[DFT (r2SCAN)] magnesium aluminate (MgAl2O4) (I41/amd, #141), (116) surface plane: surface formation energy = 1.91 J m-2; vs measured: MgAl2O4 (spinel, Fd-3m): mean surface energy 1.8 J/m² (surface enthalpy, average over faces, derived indirectly, oxide melt solution calorimetry)
[r²SCAN+rVV10] indium phosphide (InP) (P42/mnm, #136): crystallographic density D_x = 4.51 g cm⁻³, formation energy with respect to competing phases = 79 meV atom⁻¹, crystal binding energy relative to isolated atoms = 3.37 eV/atom; vs measured: InP (F-43m): cohesive energy 158.6 kcal/mol; InP (cubic -43m, F-43m): density 4787 kg/m³
[r²SCAN+rVV10] In3Ga4O9(AsO4) (R-3), (0001) surface: semilocal ionization energy = 9.55 eV, semilocal EA = 8.05 eV
[r²SCAN+rVV10] In3ZnPd3Rh (Fd-3m, #227): shear modulus G = 30.8 GPa, elastic modulus = 86.7 GPa
[r²SCAN+U] La2AlCrO6 (R-3): total magnetic moment per atom = 0.00 Bohr magnetons per atom
[DFT (r2SCAN)] Au3Mo2Ti3C4 (P-3m1, #164): bulk modulus B = 212 GPa
[DFT (r2SCAN)] Ir2K6O9 (P21/c, #14): largest atomic magnetic moment = 0.68 μ_B, μ_0M = 0.00 T, lowest energy among non-FM spin configurations, referenced to FM = -4 meV per magnetic atom
[B3LYP] Sn12Ge12O47S (Amm2, #38): volume per atom = 11.1 Å3/atom
[DFT (r2SCAN)] Sn6NiPr2 (Cmmm, #65), (110) surface plane, nonmagnetic calculation: surface formation energy = 0.83 J m-2
[the study of adsorption in HSE06+D4 (starting from r²SCAN+rVV10's structures)] IrRh2S4 (C2/m, #12), (100) surface plane: E_ads(H) from HSE06+D4 = -1.00 eV, E_ads(S) from HSE06+D4 = -1.04 eV, HSE06-D4 adsorption energy of H relative to that of S = 0.04 eV
[DD-r²SCANH with spin-orbit coupling] HgLi2Cl4 (Fd-3m, #227): computed energy band gap = 5.09 eV
[DFT (r2SCAN)] WPt7 (Fm-3m): shear modulus G = 77 GPa, elastic modulus = 212 GPa